First-principles data

copper sigma-11 (332) grain boundary; HSE06 (our DFT code, on a learned potential's structure, coarse mesh); grain boundary energy 0.609 J/m2
Σ13(134) molybdenum grain boundary; r2SCAN (VASP, on a learned potential's structure, cutoff ev: 450, mesh ang: 45, semicore: True); grain boundary energy 1.97 J/m2